formula  symmetry  theory  result
Sr$_2$AgO$_2$F  R$\bar{3}$m  DFT (r2SCAN)  shortest Ag–O distance 2.04 Å; shortest Sr–O distance 2.36 Å; shortest Sr–F distance 2.77 Å
ordered Rb$_{0.5}$Li$_{1.5}$S  C2/m  DFT (r2SCAN)  shortest Li–S distance 2.28 Å; shortest Rb–S distance 3.43 Å